Simulation summary

crystal	space group	method	magnetic moment [μB/atom]
YRhGeO5	Pbam	r2SCAN meta-GGA	0.00
Zn4(NH2)(OH)2F5	Pm	HSE06 hybrid DFT	0.00